Simulation summary

Task: estimate the rev-vdW-DF2 result for the cyclo-CH2CH2CH2CH2CH2CH2 adsorption structure on Ti5Si3(0001) with Si/Ti surface termination (remark: the program warned about an electronic state).
Answer: C–C bond length in the adsorbate 1.53 Å

Task: estimate the rev-vdW-DF2 result for Al(Me-amd)Cl adsorbed on Al-terminated NiAl(100) (Me-amd: N,N'-dimethylacetamidinate).
Answer: C–C bond length in the adsorbate 1.52 Å and r(Al–Cl) within the adsorbate 2.14 Å